r2SCAN+rVV10 on rescaled PBEsol geometries run on cubic copper (space group Fm-3m), foreign Al atom on the (111) crystal face, close-packed A step (square microfacet), unreconstructed vicinal (557) surface, terrace width 12.4 Å, one Al per 7.6 Å of step length (remark: not checked against measurements) finished: energy gain on moving from the preferred terrace site to the preferred step site (positive if more stable at the step) = -0.09 eV, step energy change Δβ per unit length (Al moved from terrace to step) = 12 meV/Å, log₁₀(θ_step/θ_terrace) for the most favorable step and terrace sites in the dilute Boltzmann limit at 25 °C = -1.6, log₁₀(θ_step/θ_terrace) for the most favorable step and terrace sites in the dilute Boltzmann limit at 200 °C = -1.0, log₁₀(θ_step/θ_terrace) for the most favorable step and terrace sites in the dilute Boltzmann limit at 400 °C = -0.7